DFT results

formula; symmetry; system; functional; remark; result
α-Ga₄GeO₈; -; Pb_Ga defect (6-fold site), on 1 of 8 sublattice sites; HSE; -; "calculated widest gap near the Fermi level 2.547 eV; calculated gap between filled and empty levels 0.000 eV"
Au2 Ta5 W1; P-4m2; -; EAM (force field); -; "transverse speed of sound in a polycrystal 1.908 km/s; elastic Debye temperature 241.8 K"
Fe1 Ta2 V1; Fm-3m; (110) slab, d_slab = 10.8 Å; HISS; doubtful: it includes the strain energy of another functional's geometry; surface energy 2.88 J/m2
Co1 Cu1 Pt2; R-3m; -; GGA-PBEsol; -; net magnetic moment 0.58 μB/atom